Calculated properties

amorphous In-Ga oxide (In:Ga = 3:1), O atom (bonded to 3 In; 2.56 Å from the defect) at interstitial H (charge -1; as H on metal; nearest metals In at 1.8 Å, In at 1.9 Å, Ga at 2.8 Å, In at 3.1 Å and In at 3.4 Å) by r2SCAN (remark: such values missed their lab check; a learned potential made the glass; usually not the lowest form at this charge) => quadrupole coupling C_Q of ¹⁷O 3.16 MHz, field-gradient asymmetry η 0.89
amorphous In-Ga-Zn-O (In:Ga:Zn = 1:2:1), O atom (bonded to 1 In and 2 Ga; 3.63 Å from the defect) at an O vacancy holding two H (charge 0; as two H on metals; the missing O was bonded to 1 In, 1 Ga and 1 Zn; nearest metals Zn at 1.8 Å, Ga at 2.1 Å, In at 2.6 Å, Ga at 3.1 Å and Ga at 3.2 Å) by HSE06 on r²SCAN geometries (remark: such values missed their lab check; a learned potential made the glass) => quadrupole coupling C_Q of ¹⁷O -3.57 MHz
amorphous In-Ga-Zn-O (In:Ga:Zn = 1:4:1), O atom (neighbours Ga at 1.85 Å (which has 4 O), Ga at 1.87 Å (4 O), In at 2.28 Å (6 O); 2.49 Å from the defect) at an O vacancy (charge 0; the missing O was bonded to 2 Ga and 1 Zn; nearest metals Ga at 1.6 Å, Zn at 1.7 Å, Ga at 2.2 Å, Ga at 2.6 Å and In at 3.3 Å) by HSE06 on r²SCAN geometries (remark: such values missed their lab check; a learned potential made the glass; the sign means little, as η is near 1) => quadrupole coupling C_Q of ¹⁷O 3.97 MHz, field-gradient asymmetry η 0.86
amorphous Ga-Zn mixed oxide with a molar Ga-to-Zn ratio of 5:1, O atom (bonded to 3 Ga at 1.87 to 1.91 Å), pristine, quenched model 4 by r2SCAN (remark: such values missed their lab check; a learned potential made the glass) => quadrupole coupling C_Q of ¹⁷O 5.66 MHz, field-gradient asymmetry η 0.38
amorphous Ga-Zn oxide (Ga:Zn = 2:1), O atom (bonded to 1 Ga and 2 Zn at 1.85 to 2.02 Å), defect-free, quenched sample 5 by r2SCAN (remark: such values missed their lab check; a learned potential made the glass) => quadrupole coupling C_Q of ¹⁷O 6.41 MHz, field-gradient asymmetry η 0.43
amorphous In-Ga-Zn-O (In:Ga:Zn = 2:1:3), O atom (bonded to 3 In and 1 Zn; 2.91 Å from the defect) at an O vacancy holding one H (charge +1; as H on metal; the missing O was bonded to 3 In; nearest metals In at 2.1 Å, In at 2.2 Å, In at 2.6 Å, Ga at 2.7 Å and Ga at 3.2 Å) by r2SCAN (remark: such values missed their lab check; a learned potential made the glass) => quadrupole coupling C_Q of ¹⁷O 2.32 MHz, field-gradient asymmetry η 0.17
amorphous Ga-Zn mixed oxide with a molar Ga-to-Zn ratio of 1:5, O atom (bonded to 1 Ga and 2 Zn; 3.71 Å from the defect) at interstitial H (charge +1; as a hydroxyl; nearest metals Zn at 2.4 Å, Zn at 2.5 Å, Zn at 2.6 Å, Zn at 2.8 Å and Zn at 2.8 Å) by r2SCAN (remark: such values missed their lab check; a learned potential made the glass) => quadrupole coupling C_Q of ¹⁷O 4.34 MHz, field-gradient asymmetry η 0.51
amorphous In-Zn mixed oxide with a molar In-to-Zn ratio of 1:2, O atom (bonded to 1 In and 2 Zn; 3.94 Å from the defect) at an O vacancy (charge 0; the missing O was bonded to 2 In and 2 Zn; nearest metals Zn at 1.7 Å, In at 2.1 Å, In at 2.1 Å, Zn at 2.7 Å and Zn at 3.3 Å) by HSE06 on r²SCAN geometries (remark: such values missed their lab check; a learned potential made the glass; it may ionize in a larger cell) => quadrupole coupling C_Q of ¹⁷O 4.80 MHz
amorphous In-Ga-Zn oxide (In:Ga:Zn = 5:1:3), O atom (bonded to 1 Ga and 3 Zn; 3.64 Å from the defect) at interstitial H (charge -1; as a hydroxyl; nearest metals Zn at 2.3 Å, In at 2.6 Å, Ga at 2.8 Å, In at 2.9 Å and Zn at 3.0 Å) by HSE06 on r²SCAN geometries (remark: such values missed their lab check; a learned potential made the glass; it may ionize in a larger cell; metals trap two of the electrons, and in HSE06 such forms are almost never as stable as charge +1) => quadrupole coupling C_Q of ¹⁷O -2.43 MHz
amorphous In-Zn mixed oxide with a molar In-to-Zn ratio of 5:1, O atom (bonded to 3 In and 1 Zn; 2.75 Å from the defect) at an O vacancy with one H 2.8 Å away (charge -1; as H on metal; the missing O was bonded to 3 In; the metals nearest to the vacant site are In at 1.5 Å, In at 1.9 Å, In at 2.3 Å, In at 2.8 Å and In at 3.4 Å) by LAK on r²SCAN geometries (remark: such values missed their lab check; a learned potential made the glass; metals trap two of the electrons, and in HSE06 such forms are almost never as stable as charge +1) => quadrupole coupling C_Q of ¹⁷O 2.33 MHz
amorphous In-Ga oxide (In:Ga = 1:5), O atom (bonded to 3 Ga; 3.69 Å from the defect) at an O vacancy holding one H (charge -1; as H on metal; the missing O was bonded to 1 In and 2 Ga; nearest metals Ga at 1.7 Å, In at 1.9 Å, Ga at 2.1 Å, Ga at 3.1 Å and Ga at 3.6 Å) by LAK on r²SCAN geometries (remark: such values missed their lab check; a learned potential made the glass; metals trap two of the electrons, and in HSE06 such forms are almost never as stable as charge +1) => quadrupole coupling C_Q of ¹⁷O 4.59 MHz
amorphous In-Ga oxide (In:Ga = 2:1), O atom (bonded to 2 In and 2 Ga; 2.91 Å from the defect) at an O vacancy holding two H (charge 0; as two H on metals; the missing O was bonded to 1 In and 2 Ga; nearest metals Ga at 1.9 Å, Ga at 2.0 Å, In at 2.5 Å, In at 3.1 Å and In at 3.3 Å) by LAK on r²SCAN geometries (remark: such values missed their lab check; a learned potential made the glass) => quadrupole coupling C_Q of ¹⁷O 1.19 MHz